Calculated properties

crystal  symmetry  method  remark  result
film of hexagonal Ta2AlC(0001) on cubic CdS(111)A  -  r²SCAN+rVV10  -  smallest cross-interface atomic separation 2.47 Å; interface dipole 0.913 eV
monoclinic Cu2GeS3(010)/cubic Si(100) interface, fit 2  -  r²SCAN+rVV10 with HSE06 band edges  -  VBO (film − the substrate) -0.0312 eV; CBO (film − the substrate) 0.0831 eV
film of CsCl-type TbMg(110) on orthorhombic GeSe(001)  -  r²SCAN+rVV10  -  smallest cross-interface atomic separation 2.62 Å; interface dipole -1.17 eV
monoclinic CdTeI  C2/m  HSE06  -  minimum vertical separation between the two lowest conduction bands near the CBM (HSE06, up to 5 eV) 1.03 eV
film of hexagonal Cr2AlC(10-10) on fcc Cu(100), fit 4  -  r²SCAN+rVV10  -  separation work 2.25 J m⁻²; smallest cross-interface atomic separation 2.11 Å; contact potential across the interface -0.177 eV
film of face-centered cubic Pd(100) on cubic Sc2O3(110)  -  r²SCAN+rVV10  this method failed a lab check: work of separation  separation work 1.46 J m⁻²
Pbcn FeAl3Si2(001) on Fm-3m Au(100), fit 2  -  r²SCAN+rVV10  -  separation work 3.56 J m⁻²; smallest cross-interface atomic separation 2.53 Å; contact potential across the interface -0.437 eV
Pnma ZrPtGe(101) on I4/mcm Ba3SiO5(112)  -  r²SCAN+rVV10 with HSE06 band edges  this method failed a lab check: a barrier's change between two metals on one substrate  E_c − E_F at the interface 2.17 eV; E_F − E_v at the interface 2.77 eV